α-cristobalite SiO2(101) surface with 4.9 single silanol groups per nm², band of the O-H stretch of hydrogen-bonded OH bonded to Si (one mode per cell) at the reacting site after the step O-H* + HfCp(NMe2)3 → O-Hf(NMe2)3* + CpH, 1.6 nm² cell | r²SCAN+rVV10 (remark: such values missed their lab check in r2SCAN+rVV10; the product may have lower forms) | harmonic wavenumber 2592 cm^-1 | ω_harm (D in place of H) 1907 cm^-1